Calculated properties

When a sheet of InGaSeTe [Cm] (2 layers) is calculated with LDA (remark: doubtful), the electron affinity (EA) is 4.6 eV.

We ran HSE03 on a 2D sheet of SnSSe [P3m1, No. 156] (1-layer) (remark: doubtful) and found that its electron affinity (EA) is 5.2 eV.